bare W(110) vs. a-SiO$_2$ (4.1 OH/nm²), initial uptake of (cyclopentadienyl)trimethoxohafnium after the inhibitor acetic acid (100 Pa; a full layer wherever it stays), precursor at 10 Pa
functional: transition-state theory on r²SCAN+rVV10 (no better than guessing on published processes)
remark: this method missed its lab check on sticking probabilities; first steps on ideal surfaces, not a film's selectivity; one patch of a glass that a learned potential made; the slab has a lower form; this approach missed its lab check on selectivity; uptake on SiO2 may be too low; uptake on W(110) is rough
base-10 logarithm of the uptake rate on W(110) relative to SiO$_2$ at 150 °C: -30.9
base-10 logarithm of the uptake rate on W(110) relative to SiO$_2$ at 250 °C: -25.2